Calculations on H4FeO2Br2 (space group #12) with GGA-PBEsol yield a mean distance from the Fe site to its 2 nearest neighbours of 2.016 Å.